Calculated properties

crystal; case; method; remark; decadic logarithm of the reactive sticking coefficient at 300 °C in the absence of blocking by the layer
reaction (CH3)2NNH2* → N(CH3)2* + NH2* on Ru(0001) precovered with 1.9 (MeCp) per nm²; A = 1.59 nm²; harmonic transition-state theory on r2SCAN+rVV10//rev-vdW-DF2; "the same calculation in rev-vdW-DF2 missed its lab check on clean surfaces' barriers; any barrier to entering the layer is left out; may be too fast, as any rise to the separated fragments isn't counted"; 0.0
the reaction Rh(EtCp)(cod)* → Rh(cyclo[CCH2CH2CHCHCH2CH2CH])(EtCp)* + H* on Rh(211) precovered with 1.1 (EtCp) per nm²; 1.78 nm² cell, cod: 1,5-cyclooctadiene; harmonic transition-state theory on r2SCAN+rVV10//rev-vdW-DF2; "the same calculation in rev-vdW-DF2 missed its lab check on clean surfaces' barriers; DFT didn't follow the whole path; the slab's lower magnetic state isn't used; may be too fast, as any rise to the separated fragments isn't counted"; 0.0
reaction Ir(hfac)(CO)2* → Ir(CF3C(O)CC(CF3)O)(CO)2* + H* on Ir(111) precovered with 4.3 C2H5 per nm²; 1.61 nm² cell, hfac: hexafluoroacetylacetonate; harmonic transition-state theory on optB88-vdW//rev-vdW-DF2; "the same calculation in rev-vdW-DF2 missed its lab check on clean surfaces' barriers; the barrier may be too high, as the path starts above the reactants' lowest state; any barrier to entering the layer is left out; may be too fast, as any rise to the separated fragments isn't counted"; -4.7
HI(a) → H(a) + I(a) on the (321) face of molybdenum precovered with iodine at 6.3 atoms/nm²; A = 1.11 nm²; harmonic transition-state theory on RPBE//rev-vdW-DF2; any barrier to entering the layer is left out; -4.9